Computed values

Formula  Symmetry  Case  Theory  Remark  Result
α-quartz O$_{2}$Si  -  Na interstitial paired with Mg incorporated on the Si sublattice (Na$_{\mathrm{i}}$–Mg$_{\mathrm{Si}}$), charge 0, spin 1/2, about C1 symmetry, nucleus: Si with 4 O at 1.60 to 1.62 Å, 3.47 Å from the atom with the most spin  DD-PBE0 on HSE06 geometries  the isotropic part lacks core polarization  Fermi-contact hyperfine coupling a for silicon-29 17.5 MHz; anisotropic ²⁹Si hyperfine constant b (A∥ = a + 2b) -0.99 MHz
amorphous Ga-Zn oxide (Ga:Zn = 1:1)  -  Zn atom (bonded to 5 O; 3.63 Å from the defect) at an O vacancy (charge 0; the missing O was bonded to 1 Ga and 2 Zn; nearest metals Ga at 1.5 Å, Zn at 1.6 Å, Zn at 1.7 Å, Zn at 3.5 Å and Zn at 3.6 Å)  HSE06 on r2SCAN geometries  such values missed their lab check; a learned potential made the glass  ⁶⁷Zn NMR quadrupolar coupling parameter C_Q -17.4 MHz
a shorted capacitor of wurtzite AlN (0001) between Ti-ended TiN(111) electrodes  -  8 cation planes thick, rock-salt TiN strained to fit the film, abrupt single-domain model, with 1/3 N added for each outermost cation at its top interface, polarized away from the top interface  LDA on r2SCAN+rVV10 geometries  the same calculation in HSE06 missed its lab check  conduction-band offset from the electrode Fermi level (P away from the interface) 2.66 eV; Schottky barrier for electrons Φ$_{Bn}$ (P toward the contact) 2.19 eV; hole barrier height for polarization directed away from the interface 1.65 eV; hole barrier height for polarization directed toward the interface 2.12 eV
amorphous Ga-Zn-O with Ga:Zn = 1:5  -  O atom (bonded to 2 Ga and 1 Zn; 2.99 Å from the defect) at interstitial H (charge -1; as a hydroxyl; nearest metals Zn at 2.5 Å, Zn at 2.5 Å, Zn at 3.3 Å, Zn at 3.4 Å and Zn at 3.6 Å)  r²SCAN  not checked against measurements; a learned potential made the glass; it may ionize in a larger cell; metals trap two of the electrons, and in HSE06 such forms are almost never as stable as charge +1; without the cell's charged background, about 0.2 eV higher per unit of positive charge; with the core hole its sign may differ  initial-state oxygen 1s core-electron binding energy minus its mean value in the film without defects 0.12 eV; initial-state O 1s core-level binding energy shift relative to the same atom in the defect-free structure 0.10 eV
hydroxylated monoclinic HfO2(-111), with 2.3 terminal OH and 2.3 bridging OH per nm²  -  band of the Hf-N stretch of NH bonded to C and Hf (mixed with the skeletal bend at C bonded to two C and N; skeletal bend at Hf bonded to N and six O; the lower in wavenumber of 2 such; one mode per cell) at the reacting site after the step OH* + aniline → NHPh* + H2O, 1.3 nm² cell  rev-vdW-DF2  such values missed their lab check in r2SCAN+rVV10; the product may have lower forms; less sure, as it couples to atoms that were held  harmonic normal-mode frequency 352 cm^-1
alpha-Al$_{2}$O$_{3}$  R$\bar{3}$c  interstitial Al (Al$_{\mathrm{i}}$), total magnetization (μB): 1 for q = 0, 0 for q = -1, metastable minimum for q = -1  r²SCAN  from an extrapolated curve; such values missed their lab check  reorganization energy in charge state -1, from the optimized geometry of charge state 0 1.38 eV; Huang–Rhys factor in charge state -1, starting from the geometry of charge state 0 25
Ge(100)(2×1) with 0.5 ML OH and 0.5 ML H paired on each dimer, with OH confined to one side of the row  -  N atom (in C9H17N2Zr; bonded to 2 C and Zr; accepting an H bond from O; one of 2 alike) of the adsorbed product of the step O-H* + ZrCp(NMe2)3 → O-Zr(C5H5)(NMe2)2* + HNMe2, coverage 0.78 × 10¹⁴ cm⁻²  PBEsol ΔSCF on r2SCAN+rVV10 geometries  not checked against measurements; the product may have lower forms  N 1s core-level binding-energy shift relative to N bonded to 2 C and Zr in gaseous ZrCp(NMe2)3, averaged over 3 such atoms -0.48 eV
hexafluoroacetylacetone (enol) adsorbed on bare β-Si3N4(0001)  -  intact molecule, surface coverage 0.67 nm^-2  r2SCAN+rVV10  the surface is metastable, as it has a lower form; at best metastable, as a reacted form is lower in r2SCAN+rVV10  slab deformation energy 2.06 eV; deformation energy of the adsorbate 5.94 eV; interaction energy (E$_{int}$) of the distorted fragments, adsorbate and surface -13.95 eV; nonlocal dispersion contribution to the adsorption energy -0.70 eV
zincite (OZn)  -  Na incorporated on the Zn sublattice paired with Cu incorporated on the Zn sublattice (Na$_{\mathrm{Zn}}$–Cu$_{\mathrm{Zn}}$), charge -1, spin 1/2, about Cs symmetry, nucleus: Zn with 4 O at 1.95 to 1.98 Å, 3.25 Å from the atom with the most spin, mean of 2 alike  PBEsol on HSE06 geometries  the isotropic part lacks core polarization  isotropic hyperfine coupling constant of ⁶⁷Zn -2.42 MHz; ⁶⁷Zn anisotropic hyperfine constant b (A∥ = a + 2b) 0.16 MHz
the gas-phase insertion RuF5 + SiCl2 → Ru(SiCl2F)F4  -  -  PW6B95-D3(BJ)//ωB97X-D3(BJ)  the same calculation in ωB97M-V missed its lab check on transition metals' reaction enthalpies; a species has a lower, rearranged form  molar reaction enthalpy Δ$_{r}$H at T = 298 K -422.5 kJ/mol
single Br atom inserted into amorphous W$_{2}$N  -  in one cell, at the most stable site, with nearby atoms W 2.59, W 2.59, N 2.84, N 2.90, N 2.95, N 2.96, W 2.97 Å away, without zero-point energy  r²SCAN  not checked against measurements; the glass itself settled at a site, which makes this unsure; a most stable site has a host atom moved to another place, and a lower one may have been missed; a learned potential made the glass  solution energy E$_{s}$ per dissolved atom at the energetically preferred site, from Br$_{2}$ gas 1.14 eV
clean InSb(110) surface  -  reaction AsH3(g) → AsH2* + H* (dissociative adsorption; AsH2 goes to the In atom and H to the Sb atom) at two bonded surface atoms (bare In and bare Sb), in-plane supercell area 1.80 nm²  RPBE//r2SCAN+rVV10  r2SCAN+rVV10 missed its lab check on barriers  E$_{a}$ (relative to the adsorbed state) 1.12 eV; apparent activation energy (TS relative to the separated reactants) 1.09 eV; barrier for the reverse reaction 0.75 eV
4H-SiC(11$\bar{2}$0), clean before adsorbing 1.9 Cl nm⁻²  -  1.07 nm² slab cell  r2SCAN+rVV10  from a provisional projection  pre-modification mean ICOHP of the back bonds to C that survive, at surface Si that becomes bonded to 1 added Cl -8.46 eV; average Si-C back-bond ICOHP after surface modification (unbroken bonds, surface Si with 1 added Cl) -7.44 eV
wurtzite AlN  P6$_{3}$mc  Ni incorporated on the Al sublattice (Ni$_{\mathrm{Al}}$), charge 0, spin 3/2, about C3v symmetry, nucleus: Al with 4 N at 1.88 to 1.90 Å, 3.08 Å from the atom with the most spin, mean of 3 alike  r2SCAN on HSE06 geometries  the isotropic part lacks core polarization  ²⁷Al Fermi contact coupling A$_{iso}$ -0.22 MHz; axial part b of the aluminum-27 hyperfine interaction (A∥ = A$_{iso}$ + 2b) 0.62 MHz
an extra Nb atom in amorphous Ta39Al14N47  -  relaxed from the largest voids, mean over sites  r²SCAN  a learned potential made the glass  Bader charge of Nb at its equilibrium site 1.44 e; volume enclosed by the zero-flux surfaces around Nb at its equilibrium site 13.2 Å³; magnetic moment of Nb at rest 0 μB; d$_{NN}$ of Nb at its relaxed site 2.08 Å
inward diffusion of P at the Si-terminated CoSi2(111) surface  -  2.0 P atoms/nm², from its most stable site up to 2.58 Å deep to that 2.58 to 5.16 Å deep  RPBE on rescaled rev-vdW-DF2 geometries  not checked against measurements; the thin clean slab is slightly more stable with its upper planes slid; metastable, as a structure with a displaced host atom lies over 1 eV lower; a whole plane shifted sideways, so it may depend on the slab's size; a lower minimum on the outer side makes the barrier from there higher; the saddle leads to a state with a displaced host atom; not the effective barrier, as the route passes a lower minimum that would trap the atom  E$_{TS}$ − E$_{IS}$ without zero-point energy 0.59 eV
amorphous In-Ga-O with In:Ga = 2:1  -  Ga atom (neighbours O at 1.80, 1.88 and 1.90 Å; H at 1.73 Å; nearest metal In at 3.21 Å; 1.73 Å from the defect) at an O vacancy holding one H (charge +1; as H on metal; the missing O was bonded to 2 In and 1 Ga; nearest metals Ga at 1.9 Å, In at 2.1 Å, In at 2.2 Å, In at 3.4 Å and In at 3.6 Å)  HSE06 ΔSCF on r2SCAN geometries  not checked against measurements; a learned potential made the glass; without the cell's charged background, about 0.2 eV higher per unit of positive charge  gallium 2p core-level binding energy minus its mean value in the film without defects 0.54 eV
amorphous Ga-Zn oxide (Ga:Zn = 1:2)  -  Zn atom (bonded to 4 O; 3.47 Å from the defect) at interstitial H (charge -1; as a hydroxyl; nearest metals Ga at 2.3 Å, Ga at 2.5 Å, Ga at 2.5 Å, Zn at 3.0 Å and Zn at 3.5 Å)  r²SCAN  not checked against measurements; a learned potential made the glass; metals trap two of the electrons, and in HSE06 such forms are almost never as stable as charge +1; without the cell's charged background, about 0.2 eV higher per unit of positive charge; with the core hole its sign may differ  initial-state zinc 1s core-electron binding energy minus its mean value in the film without defects 0.00 eV; initial-state Zn 1s core-level binding energy shift relative to the same atom in the defect-free structure -0.13 eV
surface Ni(CO)$_{4}$ splitting into Ni(CO)$_{3}$ and CO, all adsorbed, on Ni/Si-terminated NiSi(111) precovered with 3.5 CH$_{3}$ per nm²  -  slab cell with a surface area of 1.16 nm²  harmonic transition-state theory on RPBE//rev-vdW-DF2  the layer rearranges into a higher form than its reference, and a lower one may exist; may be too fast, as any rise to the separated fragments isn't counted; the reactant is unbound in this method, so this means little  log10 of the forward rate coefficient in s⁻¹ at 200 °C -2.4; log10 of the forward rate coefficient in s⁻¹ at 300 °C 0.0; log10 of the forward rate coefficient in s⁻¹ at 400 °C 1.7
unsupported 6-cation-layer Hf$_{0.5}$Zr$_{0.5}$O$_{2}$ (010) slab cleaved from the antipolar Pbca phase  -  orientation given in the axes of a 10.0 × 5.2 × 5.1 Å cell, Hf planes alternating with Zr planes, 2 HF per surface, in-plane cell area 51 Å²  r2SCAN+rVV10  not checked against measurements; sensitive to the arrangement of H  cation interlayer distance d_1,2, counted from the higher-vacuum-level face 2.586 Å; cation interlayer distance d_2,3, counted from the higher-vacuum-level face 2.629 Å; cation interlayer distance d_3,4, counted from the higher-vacuum-level face 2.614 Å; cation interlayer distance d_4,5, counted from the higher-vacuum-level face 2.627 Å; cation interlayer distance d_5,6, counted from the higher-vacuum-level face 2.589 Å
adsorbate-free Rh(111)  -  gain peak (mostly the C-H stretch of CH3 bonded to two Rh) in the infrared difference spectrum (after less before, reacting groups only, field normal to the surface, 20 cm-1 line width) of the step OMe* → O* + CH3* (earlier: OMe is adsorbed alone), 1.0 nm² per periodic cell  r2SCAN+rVV10  not checked against measurements; the product may have lower forms  IR intensity gain per cell, expressed as a single line of equal peak height 1.4 km/mol
Zr at the Σ19 (116)[1-10] symmetric tilt grain boundary in bcc Mo  -  most stable site, one solute atom per 0.61 nm²  r²SCAN  -  distance between the zirconium solute and its closest molybdenum neighbor 2.72 Å; Q$_{Bader}$(Zr solute) 1.47 e; Voronoi atomic volume of segregated Zr 20.7 Å³
rhombohedral Bi2Se3  R-3m  interstitial Mo  DD-RSH-CAM  this charge state isn't settled  d$_{NN}$(Mo–Se) at q = +3 2.64 Å
cubic diamond (C)  -  substitutional Zr (Zr$_{\mathrm{C}}$), charge -1, spin 1/2, about D2d symmetry, nucleus: C with 4 C at 1.54 to 1.55 Å, 4.37 Å from the atom with the most spin, mean of 8 alike  r2SCAN on HSE06 geometries  in a test radical the isotropic part was over 25% off the all-electron value  ¹³C Fermi contact term a 7.84 MHz; anisotropic ¹³C HFC A$_{aniso}$ (A∥ = A$_{iso}$ + 2A_aniso) 0.46 MHz
bare monoclinic ZrO2(-111)  -  C atom (bonded to 2 H, C and Ga; C-C 1.53 Å, C-Ga 2.00 Å) of intact adsorbed GaEt3, coverage 0.75 per nm²  PBEsol ΔSCF on r2SCAN+rVV10 geometries  its lab check passed, but had no case like this  BE(C 1s) relative to E$_{vac}$ of the surface prior to adsorption (single-line experimental calibration) 288.66 eV
an antiparallel bilayer of CdI2 sliding from AbC AcB to AbC BaC stacking  -  sites lettered from the bottom, anions in capitals  optB86b-vdW  not checked against measurements; sensitive to the choice of valence shells  interlayer binding energy per unit area 15.69 meV/Å^2; energy barrier for interlayer sliding 17.71 meV per unit cell; barrier height per unit area along the sliding path 1.143 meV/Å^2; peak interlayer shear stress τ$_{max}$ 234 MPa
tetragonal O$_{3}$SrTi  I4/mcm  Sc incorporated on the Ti sublattice paired with Na incorporated on the Sr sublattice (Sc$_{\mathrm{Ti}}$–Na$_{\mathrm{Sr}}$), charge -1, spin 1/2, about C1 symmetry, nucleus: Sr with 12 O at 2.63 to 2.88 Å, 2.87 Å from the atom with the most spin  DD-PBE0 on HSE06 geometries  this charge is never the stable one; some of the distortion may be the host's own  C$_{Q}$(⁸⁷Sr) 6.54 MHz; spin-up minus spin-down electron count in the atom's Voronoi cell -0.002 electrons
Ru  Fm$\bar{3}$m  S solute atom at an Ru lattice site, coherent TB on (111),  RPBE on r2SCAN geometries  not checked against measurements; the reference site may not be converged; a lower structure may be missing  E$_{seg}$ at the site nearest the fault plane, negative for binding 0.237 eV; minimum segregation energy among sites near the fault, negative if attractive -0.073 eV
zircon-type O$_{4}$SiZr  -  La incorporated on the Zr sublattice paired with La incorporated on the Zr sublattice (La$_{\mathrm{Zr}}$–La$_{\mathrm{Zr}}$), charge -1, spin 1/2, about Cs symmetry, nucleus: La with 8 O at 2.27 to 2.49 Å, part of the defect, 2.39 Å from the atom with the most spin  PBEsol on HSE06 geometries  the isotropic part lacks core polarization  isotropic hyperfine constant a$_{iso}$ of ¹³⁹La -18.7 MHz; b(¹³⁹La) (A∥ = a$_{iso}$ + 2b) 36.7 MHz
Ni in place of one Si atom 5.1 Å below the Si/Ti-terminated Ti5Si3(0001) surface  -  -  r2SCAN+rVV10 on rescaled rev-vdW-DF2 geometries  the same calculation in rev-vdW-DF2 missed its lab check on pure metals; the slab may have a lower magnetic state  E$_{f}$(Ni_Si) referenced to solid Si and FM bulk Ni 1.76 eV
SiH$_{2}$I$_{2}$* → SiH$_{2}$I* + I* step on Co/Si-terminated CoSi(100) carrying 2.6 preadsorbed acetylacetonate (acac) ligands per nm²  -  1.56 nm² cell, acac: acetylacetonate  harmonic transition-state theory on rev-vdW-DF2  this method missed its lab check on clean surfaces' barriers; the layer rearranges into a higher form than its reference, and a lower one may exist  log10 of the backward rate constant in site⁻¹ s⁻¹ at 300 °C and unit coverages 10.6
one Cs atom on free-standing graphene bearing a double vacancy with 4 rim substitutions alternating between N and O  -  TS for passing through the sheet  r2SCAN+rVV10  -  vertical distance from the sheet midplane 0.20 Å; q$_{Bader}$(Cs) 0.88 e; Hirshfeld atomic spin moment, Cs 0.13 μB; total magnetic moment 1 μB; shortest Cs–N distance d$_{min}$ 2.50 Å; shortest Cs–C distance d$_{min}$ 2.62 Å